First-principles data

compound  symmetry  theory  superconducting transition temperature from anisotropic Eliashberg theory [K]
hexagonal HfVB4  P6/mmm, No. 191  anisotropic Eliashberg theory in PBEsol  0.1